- Co(0001), with a full layer of H in fcc hollows, surface Co atom (bonded to 3 H and 9 Co; level with the surface's top heavy atom; one of 16 alike): r2SCAN on r2SCAN+rVV10 geometries ground-state Bader charge of Co 0.24 e, Bader charge on Co in the core-hole state, including the charge of the hole 0.09 e, ground-state spin moment on the cobalt atom 1.67 μ_B, local spin magnetic moment on Co in the core-hole state 0.31 μ_B